| crystal | space group | case | method | calculated band gap [eV] | experiment |
|---|---|---|---|---|---|
| Hf₂NiCu₃Al₂ | P3m1 | (112̄0) surface, slab thickness = 10.4 Å | HSE06 | 0.00 | - |
| ScMn₂Ga₄ | I4/mmm | (101) surface, slab thickness = 4.0 Å | r2SCAN | 0.00 | - |
| Cu₂TeSe₃ | Cc | - | HSE06 | 1.40 | - |
| FrRbMnF₆ | F4̄3m | (110) surface, slab thickness = 6.3 Å | HSE06 | 5.80 | - |
| Ge₂C | I4₁/amd | (110) surface, slab thickness = 3.7 Å | r2SCAN+rVV10 | 0.00 | - |
| LaBi₃ | - | (100)-oriented film, ~9 Å thick ({110} of the parent tetragonal lattice), outermost Bi replaced by Mg | HSE06 | 0.00 | - |
| Zn₂InSiAs₄ | Fmm2 | - | HSE06 | 0.00 | - |
| CaPdAl₂Si | Fmm2 | - | HSE06 | 0.00 | - |
| TaNb₂Mo₃ | Amm2 | - | HSEsol | 0.00 | - |
| Na10LiCuAs4 | P2/m | - | r2SCAN | 0.68 | - |
| FrK₂CrO₄ | I4̄2m | (100) surface, slab thickness = 9.6 Å | HSE06 | 1.84 | - |
| Ni₃Cu | R3̄m | (112̄0) surface, slab thickness = 3.7 Å | BEEF-vdW | 0.00 | - |
| PtSe₂Br₂ | C2/m | 2D sheet, 2-layer | HSE06+D3 | 1.29 | - |
| TaRhCoZn | I4̄m2 | (100) surface, slab thickness = 6.0 Å | HSE06 | 0.00 | - |
| ZnO | I4/m | (110) surface, 17.4 Å film | HSEsol | 2.85 | bulk ZnO (phase not stated): band gap = 3.2 eV (probably optical gap) |
| Mg₂Si | P6̄2m | - | r2SCAN+rVV10 | 0.00 | Mg2Si (phase not stated): band gap = 0.78 eV (single crystal, from temperature dependence of resistivity, resistivity versus temperature) |